crystal; space group; case; method; remark; result
Ba2ZnO3; Immm; +1% uniaxial strain parallel to [100]; PBEsol; -; "hole effective mass mh* harmonically averaged over directions 1.439 m_e; strain energy 0.402 meV/atom; tension-positive uniaxial stress 0.895 GPa"
Ti3Ni4Ge4; Immm; +0.5% (001) biaxial strain; PBEsol; -; volume 13.6 A^3/atom
Nb3MoRu2; P4/mmm; -0.75% uniaxial strain parallel to [001]; r2SCAN; doubtful: the k-mesh, or the interpolation on it, may be too coarse; D(E) averaged from about 0.2 eV below to about 0.2 eV above EF 0.708 states/eV per atom
SiGe; P-4m2; +0.5% biaxial strain in the (100) plane; r2SCAN-L; -; "strong-absorption edge at α = 10 × 10⁴ cm⁻¹ 2.028 eV; reflectivity at 589 nm 45.42 %; n(589 nm) 5.042; extinction coefficient κ (λ = 589 nm) 0.671; n(193 nm) 0.831; extinction coefficient κ (λ = 193 nm) 2.660"
TiSi3O8; P2/m; +1% biaxial strain in the (001) plane; revTPSS; doubtful; CBM effective mass 1.09 m_e
ZrOS; P4/nmm; on the lattice of UOS; PBEsol; -; "GH 48.68 GPa; Hill Young's modulus EH 122.6 GPa; elastic constant C11 170.9 GPa; elastic constant C12 68.12 GPa; elastic constant C13 54.82 GPa"
Au4CuIn; F-43m; -; MS-PBEl; -; D(E) averaged from about 0.2 eV below to about 0.2 eV above EF 0.400 states/eV per atom
MgMnIn4Se8; R3m; -; PET-OMat-S (machine-learned potential); not the ground state; volume 26.6 A^3/atom